With HISS, we obtain for Co₂C (dicobalt carbide) (Pnnm, orthorhombic) a D(E) averaged from about 0.4 eV below to about 0.4 eV above EF of 0.463 states/eV per atom.
With r²SCAN+rVV10, we obtain for Ti substituting for Hg in Cu2HgSiS4 (Pmn21) (1 in 4) a net spin magnetization integrated over the cell of 1.997 μB and a maximum atom-resolved spin moment of 1.488 μB.